{"formula": "NbAu2", "sg": "P6/mmm", "xc": "HSE06", "DOS near EF (about ±0.2 eV) [states/eV per atom]": 0.236, "average electron speed at the Fermi level [10⁵ m/s]": 7.569}
{"formula": "AgSn2Bi", "sg": "Cmcm", "xc": "LDA", "DOS near EF (about ±0.2 eV) [states/eV per atom]": 0.469}
{"formula": "Ta3Ru4Al (11-20)", "sg": "R-3m", "case": "6.6 Å thick layer", "xc": "r2SCAN", "DOS near EF (about ±0.2 eV) [states/eV per atom]": 0.544}
{"formula": "Hf3N2", "sg": "R-3c", "case": "(10-11) surface, 9.1 Å film", "xc": "PBEsol", "DOS near EF (about ±0.2 eV) [states/eV per atom]": 0.541}